Within DFT-r2SCAN, Ca2TiNbN4 [P2/m] is found to have a quadrupole coupling size (Nb) of 14.7 MHz and a highest NQR line (Nb) of 2.35 MHz.

C11H11ClN2O6S [P-1] was studied in r2SCAN+rVV10, where its quadrupole coupling size (Cl) equals 1.86 MHz and its highest NQR line (Cl) equals 0.932 MHz.

Within r2SCAN+U, La2NiCoO6 [P21/c] is found to have a quadrupole coupling size (Ni) of 0.667 MHz, a highest NQR line (Ni) of 0.384 MHz, a field gradient Vzz (Co) of 12.5 ×10²¹ V/m², a field gradient's asymmetry (Co) of 0.13, a quadrupole coupling size (Co) of 127 MHz and a highest NQR line (Co) of 27.1 MHz.

Within DFT-r2SCAN, LaNi2AsN [Cmcm] is found to have a quadrupole coupling size (Ni) of 16.3 MHz, a highest NQR line (Ni) of 8.87 MHz, a field gradient Vzz (As) of -2.84 ×10²¹ V/m², a field gradient's asymmetry (As) of 0.50, a quadrupole coupling size (As) of 21.3 MHz and a highest NQR line (As) of 11.1 MHz.

ZrTa2P (zirconium tantalum phosphide) [Cmcm] was studied in DFT-r2SCAN, where its quadrupole coupling size (Ta) equals 1120 MHz, its highest NQR line (Ta) equals 222 MHz, its field gradient Vzz (P) equals 0.97 ×10²¹ V/m² and its field gradient's asymmetry (P) equals 0.80.

CaIrAsO6 [P-31c] was studied in DFT-r2SCAN, where its quadrupole coupling size (As) equals 21.3 MHz, its highest NQR line (As) equals 10.6 MHz, its field gradient Vzz (O) equals -9.02 ×10²¹ V/m², its field gradient's asymmetry (O) equals 0.86, its quadrupole coupling size (O) equals 5.58 MHz and its highest NQR line (O) equals 1.51 MHz.

Within DFT-r2SCAN, CoPd2Pt6 intermetallic [P-6m2] is found to have a quadrupole coupling size (Pd) of 29.8 MHz and a highest NQR line (Pd) of 8.95 MHz.

Ba2IrAl2 [R-3m] was studied in DFT-r2SCAN, where its quadrupole coupling size (Al) equals 15.2 MHz and its highest NQR line (Al) equals 4.57 MHz.